{"formula": "Ru4Cu", "sg": "Immm", "case": "(001) in-plane biaxial strain of +2.4%, no out-of-plane cell relaxation", "xc": "r²SCAN", "mean nearest-neighbour distance [angstrom]": 2.611, "shortest Ru–X distance (X in the first shell) [angstrom]": 2.579, "largest Ru–ligand distance in the first coordination shell [angstrom]": 2.770}